Compound  Symmetry  Case  Method  Remark  Work function Φ [eV]
PtCoSe$_{4}$  -  Ga$_\text{Co}$ defect in a sheet, substituted fraction x = 1/6  BLYP  doubtful  5.37
IrCs$_{2}$FCl$_{5}$  I4mm  (100) surface plane, d$_{slab}$ = 3.6 Å  PBEsol  -  5.57
RhSrGe$_{3}$  I4mm  (100) surface plane, d$_{slab}$ = 6.6 Å  HISS  -  3.81
Al$_{8}$Ir$_{2}$Ge  C2/m  (010) surface plane, d$_{slab}$ = 7.1 Å  rev-vdW-DF2  -  4.43
GaCuY$_{2}$  Fm-3m  (110) surface plane, d$_{slab}$ = 9.9 Å  r2SCAN+SOC  -  3.50
AgBa$_{2}$  P-3m1  (10-10) surface plane, d$_{slab}$ = 4.1 Å  PBEsol  -  2.36
Cu$_{2}$AgAu  Pmmm  (110) surface plane, d$_{slab}$ = 6.6 Å  PBEsol  -  4.91
Rh$_{3}$Mn$_{2}$Ge  P-3m1  (11-20) surface plane, d$_{slab}$ = 6.4 Å  HSE06  -  4.47
Ga$_{3}$NiRu$_{2}$Zr$_{3}$  P-62m  (10-10) surface plane, d$_{slab}$ = 18.4 Å  optPBE-vdW  -  4.13
Ir$_{4}$In$_{2}$CaGe$_{4}$  -  slab model of the (001) surface, approximately 13 Å thick, indexed in the ordered unit cell, with Pb on the outermost Ge sites  HSE06  -  4.32
InRhZrMg  F-43m  (110) surface plane, d$_{slab}$ = 9.3 Å  MS-B86bl  -  3.64
Cu$_{2}$RuSc$_{8}$  C2/m  (110) surface plane, d$_{slab}$ = 13.4 Å  HSE06  -  3.18